compound & symmetry & case & functional & remark & surface formation energy [J/m²] \\
\hline
Ta$_{6}$WMo$_{5}$(001) slab & Immm, no. 71 & 20.3-Å-thick slab & DFT-PBEsol & - & 2.97 \\
Rh$_{4}$CoNi$_{5}$(100) slab & C2/m, no. 12 & 12.8-Å-thick slab & HSEsol & doubtful: it includes the strain energy of another functional's geometry & 2.10 \\
MgHf$_{2}$Ni$_{4}$Al(10-10) slab & P-3m1, no. 164 & 3.6-Å-thick slab & N12 & doubtful: it includes the strain energy of another functional's geometry & 2.53 \\
TiNbVSn(110) slab & F-43m, no. 216 & 4.5-Å-thick slab & DFT-PBEsol & - & 1.83 \\
NaGaSi(11-20) slab & P6$_{3}$/mmc, no. 194 & 4.1-Å-thick slab & DFT-PBEsol & - & 0.85 \\
HfNb$_{2}$Mo(110) slab & P4/mmm, no. 123 & 6.8-Å-thick slab & TM & doubtful: it includes the strain energy of another functional's geometry & 2.50 \\
Ti$_{6}$GaN(11-20) slab & R-3, no. 148 & 3.8-Å-thick slab & PET-MAD-S 1.6 (machine-learned potential) & - & 2.18 \\
IrAu$_{2}$Zn$_{5}$(100) slab & I4/mmm, no. 139 & 6.0-Å-thick slab & DFT-HSE06 & doubtful: it includes the strain energy of another functional's geometry & 1.15 \\
Ru$_{3}$Rh$_{2}$CoAl$_{6}$(001) slab & Immm, no. 71 & 12.5-Å-thick slab & DFT-HSE06 & doubtful: it includes the strain energy of another functional's geometry & 2.44 \\
Ti$_{2}$VGe$_{2}$(101) slab & P4/mbm, no. 127 & 6.2-Å-thick slab & DFT-HSE06 & doubtful: it includes the strain energy of another functional's geometry & 2.26 \\
BaZnTiSe$_{4}$(100) slab & P4/nbm, no. 125 & 4.1-Å-thick slab & DFT-PBEsol & - & 0.25 \\
Cr$_{3}$Rh$_{4}$(100) slab & I4/mmm, no. 139 & 5.3-Å-thick slab & DFT-HSE06 & doubtful: it includes the strain energy of another functional's geometry & 2.38 \\